At the r2SCAN meta-GGA level, an O atom (of a hydroxyl; neighbours In at 2.13 Å (which has 5 O), In at 2.14 Å (6 O); H at 0.965 Å; 0.96 Å from the defect) at interstitial H (charge +1; as a hydroxyl; nearest metals In at 2.6 Å, In at 2.7 Å, Zn at 3.0 Å, Zn at 3.6 Å and Zn at 3.8 Å) in a-InGaZnO4 at a low density of 4.75 g/cm³ (remark: not checked against measurements; a learned potential made the glass; without the cell's charged background, about 0.2 eV higher per unit of positive charge; with the core hole its sign may differ) shows an initial-state chemical shift of the O 1s binding energy from its mean in the defect-free film of 1.13 eV and an initial-state O 1s core-level binding energy shift relative to the same atom in the defect-free structure of 1.16 eV.